barium copper uranium sulfide BaCuUS4 [No. 11]
functional: HSE06
calculated least direct gap: 0.68 eV

K2ThBr2Cl4 [I4/mmm]
functional: r²SCAN+rVV10
calculated least direct gap: 4.85 eV
calculated band gap with spin-orbit coupling: 4.75 eV

PuI2Cl [Immm]
functional: HSE06
calculated least direct gap: 3.00 eV

AsSe2 [No. 12]
functional: r²SCAN+rVV10
calculated least direct gap: 0.79 eV

zinc cobalt fluoride ZnCoF5 [No. 2]
functional: HSE06
calculated least direct gap: 3.69 eV

rubidium magnesium tin bromide Rb3Mg2SnBr9 [No. 164]
functional: HSE06
calculated least direct gap: 3.71 eV
calculated band gap with spin-orbit coupling: 3.04 eV
calculated least direct gap with spin-orbit coupling: 3.65 eV

C9H4OF4 [No. 1]
functional: HSE06
calculated least direct gap: 4.38 eV
calculated band gap with spin-orbit coupling: 4.38 eV

cesium sodium gallium hydride CsNaGa2H8 [No. 148]
functional: r2SCAN
calculated least direct gap: 5.75 eV

Cs2OSeCl4 [No. 63]
functional: HSE06
calculated least direct gap: 4.17 eV
calculated band gap with spin-orbit coupling: 3.97 eV

barium strontium tungsten oxide Ba2SrWO6 [No. 87]
functional: HSE06
calculated least direct gap: 4.45 eV
calculated band gap with spin-orbit coupling: 4.38 eV
calculated least direct gap with spin-orbit coupling: 4.43 eV

zirconium molybdenum oxide ZrMo2O8 [No. 12]
functional: GW (G₀W₀@r²SCAN)
calculated least direct gap: 5.05 eV
quasiparticle weight at valence top: 0.74
quasiparticle weight at conduction bottom: 0.79
calculated band gap with spin-orbit coupling: 4.85 eV
calculated least direct gap with spin-orbit coupling: 5.03 eV

NaTlTcCl6 [P-31c]
functional: HSE06
calculated least direct gap: 2.53 eV